Simulation summary

At the LDA level, CoNi2Cu (#65) shows a density of electronic states g(E) within roughly 0.2 eV on either side of the Fermi level of 1.276 states/eV per atom, an average electron speed at the Fermi level of 2.229 10⁵ m/s, a DOS spin polarization near EF of -67.82 % and a largest atomic spin magnetic moment of 1.464 μ_B.
At the LAK level, TaTiS2Se2 (P-6m2) shows a density of electronic states g(E) within roughly 0.2 eV on either side of the Fermi level of 0.413 states/eV per atom.
According to WC, Pt3NiGeSi3 (#6) has a density of electronic states g(E) within roughly 0.2 eV on either side of the Fermi level of 0.272 states/eV per atom.
At the TPSS level, NbAg (#65) (cell parameters taken from MoAg) shows a density of electronic states g(E) within roughly 0.2 eV on either side of the Fermi level of 0.811 states/eV per atom and an average electron speed at the Fermi level of 5.905 10⁵ m/s.
According to rSCAN, a sheet of WNbTe4 (biaxial strain ε∥ = +2%) has a density of electronic states g(E) within roughly 0.2 eV on either side of the Fermi level of 0.490 states/eV per atom.
At the PBEsol level, GeSi2C2Sn (#8) (uniaxial ε_[001] = -3%, ε⊥ = 0) shows a density of electronic states g(E) within roughly 0.2 eV on either side of the Fermi level of 0.093 states/eV per atom, a strain energy Es of 9.422 meV/atom and an applied uniaxial stress (σ > 0 for tension) of -6.682 GPa.
According to PBEsol, SbAlP2 (P-4m2) (on the lattice of GaAlP2) has a density of electronic states g(E) within roughly 0.2 eV on either side of the Fermi level of 0.484 states/eV per atom and an average electron speed at the Fermi level of 5.983 10⁵ m/s.
According to rSCAN, TaNbCo4 (#216) (ferromagnetic order) has a density of electronic states g(E) within roughly 0.2 eV on either side of the Fermi level of 0.772 states/eV per atom and a DOS spin polarization near EF of 9.92 %.